Computed values

Ca on Ba's site in tetragonal BaTiO3 [P4mm] was studied in DD-RSH-CAM (remark: the perfect host is probably unstable at 0 K; the carriers may be the host's own; a charge may not be stable), where its most positive stable charge equals 2 e.
O in an interstitial position in AlGa3P4 [P-43m] (chemically ordered alloy) was studied in r²SCAN with HSE06 band edges (remark: a charge may not be stable; a lower state may be missing), where its most positive stable charge equals 0.00 e and its lowest charge state that is stable equals -2 e.